DFT results

With PBE, we obtain for GeBi₂Te₄ (space group R-3m, No. 166) (P = 4.5 GPa) (remark: doubtful: the gap is so narrow that the bands may be inverted) a hole mass (harmonic mean over directions) of 0.027 m_e.
With r2SCAN, we obtain for HfP2S6 (space group Fdd2) (+0.5% biaxial strain in the (001) plane) a hole mass (harmonic mean over directions) of 1.648 m_e, an energy relative to the unstrained cell of 0.018 meV/atom and a mean in-plane stress, positive in tension of 0.100 GPa.